Calculated properties

WF6/H2O thermal ALD process for W on W(110), doses: 10 Pa for 2 s then 100 Pa for 10 s, with 5 s purges / a mean-field microkinetic model on RPBE//rev-vdW-DF2 (worse than guessing on published processes) (remark: this model missed its lab check; saturation is unsure, as dense layers rebuild the surface; no growth of W; that may be false, as this functional puts deposition too far uphill) / net W loading per cycle at T = 100 °C 0.00 atoms/nm² / net W loading per cycle at T = 200 °C 0.00 atoms/nm²